DFT results

- aqueous [ScF2(OH)(H2O)3], distorted octahedral, singlet: ωB97M-V/SMD//B3LYP-D4 with no outer waters smallest Wiberg bond order among the Sc–F bonds 0.61, highest Wiberg bond index (WBI) between Sc and F 0.62, WBI of the Sc–O(hydroxide) bond 0.73, minimum scandium–water Wiberg bond index 0.25, maximum Sc–OH₂ Wiberg bond index 0.26